First-principles data

formula  system  method  remark  energy to move that O into the electrode [eV]
short-circuited metal-ferroelectric-metal capacitor with (001)-oriented Pca21 HfO2 and RhAl(110) electrodes  8 cation planes thick, CsCl-type RhAl strained to fit the film, abrupt single-domain model, polarization counted from cubic fluorite, polarized from bottom to top, with one O moved from the film's outermost layer into the electrode at the top interface, one per 79 Å², neutral cell  r2SCAN+rVV10  this method missed its lab check; an electrode reconstructed  2.89
short-circuited metal-ferroelectric-metal capacitor with (001)-oriented Pca21 ZrO2 and RuAl(110) electrodes  8 cation planes thick, CsCl-type RuAl strained to fit the film, abrupt single-domain model, polarization counted from cubic fluorite, polarized from bottom to top, with one O moved from the film's outermost layer into the electrode at the bottom interface, one per 80 Å², neutral cell  RPBE on r2SCAN+rVV10 geometries  the same calculation in r2SCAN+rVV10 missed its lab check  2.49